rev-vdW-DF2 on r2SCAN+rVV10 geometries predicts that one Ga atom on suspended single-layer 1H-WS$_{2}$ with a vacancy cluster of one W plus its six nearest-neighbour S atoms (remark: the same calculation in r2SCAN+rVV10 missed its lab check; the empty opening is metastable) has a binding energy at the global-minimum site with respect to the free atom, positive if bound of 6.23 eV and an energy at the global minimum site vs. adatom on the pristine sheet of -5.34 eV.
HSE06+rVV10 on r2SCAN+rVV10 geometries gives single Ti atom on free-standing monolayer 1H-MoS$_{2}$ with a V_MoS3 vacancy complex (one Mo and three neighbouring S, cut from the upper face) (remark: the same calculation in r2SCAN+rVV10 missed its lab check) a binding energy at the global-minimum site with respect to the free atom, positive if bound of 6.88 eV and an energy at the global minimum site vs. adatom on the pristine sheet of -4.66 eV.
rev-vdW-DF2 on r2SCAN+rVV10 geometries gives one Y atom on a suspended graphene membrane with a four-atom pore made by removing one C and the three atoms bonded to it (remark: the same calculation in r2SCAN+rVV10 missed its lab check) a binding energy at the global-minimum site with respect to the free atom, positive if bound of 5.18 eV, a transition-state energy relative to the isolated atom, for passage through the sheet of -4.43 eV, an energy at the global minimum site vs. adatom on the pristine sheet of -3.49 eV and an energy relative to an adatom on the pristine sheet at the transition state for passing through of -2.73 eV.
HSE06+rVV10 on r2SCAN+rVV10 geometries gives single Sb atom on free-standing monolayer 1H-MoTe$_{2}$ with one Te of the top layer substituted by O (remark: the same calculation in r2SCAN+rVV10 missed its lab check) a binding energy at the global-minimum site with respect to the free atom, positive if bound of 0.61 eV, a transition-state energy relative to the isolated atom, for passage through the sheet of 1.19 eV, an energy at the global minimum site vs. adatom on the pristine sheet of -0.12 eV and an energy relative to an adatom on the pristine sheet at the transition state for passing through of 1.68 eV.
HSE06+rVV10 on r2SCAN+rVV10 geometries gives one Ag atom on a free-standing trigonal-prismatic (1H) MoS$_{2}$ monolayer with two adjacent S top-bottom pairs missing (remark: the same calculation in r2SCAN+rVV10 missed its lab check; a lower state that displaces an atom of the sheet isn't counted) a binding energy at the global-minimum site with respect to the free atom, positive if bound of 2.99 eV and an energy at the global minimum site vs. adatom on the pristine sheet of -2.27 eV.
HSE06+rVV10 on r2SCAN+rVV10 geometries predicts that one Sc atom on free-standing monolayer h-BN with a four-atom hole (one B and its three neighbours) (remark: the same calculation in r2SCAN+rVV10 missed its lab check) has a binding energy at the global-minimum site with respect to the free atom, positive if bound of 2.50 eV and an energy at the global minimum site vs. adatom on the pristine sheet of -2.22 eV.
r2SCAN+rVV10 gives individual Re atom on a free-standing 1H-MoSe$_{2}$ membrane with a single-atom Mo vacancy (remark: this method missed its lab check; a second code binds it more weakly) a binding energy at the global-minimum site with respect to the free atom, positive if bound of 12.15 eV.
rev-vdW-DF2 on r2SCAN+rVV10 geometries gives one Pt atom on suspended single-layer 1T-TiS$_{2}$ with a closest-spaced pair of V_S, one per face (remark: the same calculation in r2SCAN+rVV10 missed its lab check; the empty opening is metastable) a binding energy at the global-minimum site with respect to the free atom, positive if bound of 5.64 eV, a transition-state energy relative to the isolated atom, for passage through the sheet of -4.82 eV, an energy at the global minimum site vs. adatom on the pristine sheet of -0.98 eV and an energy relative to an adatom on the pristine sheet at the transition state for passing through of -0.16 eV.